Computed values

Q: What does optB88-vdW//r2SCAN+rVV10 give for the reaction [C6H5N]H* + Hf(NMe2)4 → [C6H5N]Hf(NMe2)3* + HNMe2 (Hf(NMe2)4 = tetrakis(dimethylamido)hafnium) at a full inhibitor layer of aniline (bound by aniline + OH* → C6H6N* + H2O; 3.3 per nm²) on hydroxylated hexagonal La2O3(0001), with 10.0 OH per nm² (1.20 nm² cell) (remark: not checked against measurements; other bonds change too; the slab has a lower form; the surface has many forms, and lower ones may exist)?
A: The reaction energy (from the separated reactants to the adsorbed products) is 0.56 eV and the reaction energy (from the separated reactants to the separated products) is 0.35 eV.

Task: estimate the rev-vdW-DF2//r2SCAN+rVV10 result for the reaction [C6H5N]H* + MoO2(acac)2 → [C6H5N]MoO2(acac)* + Hacac (MoO2(acac)2 = bis(acetylacetonato)dioxomolybdenum) at a full inhibitor layer of aniline (bound by aniline → C6H6N* + ½ H2; 2.7 per nm²) on bare W(110) (1.48 nm² cell) (remark: not checked against measurements).
Answer: reaction energy (from the separated reactants to the adsorbed products) -1.71 eV and reaction energy (from the separated reactants to the separated products) -1.46 eV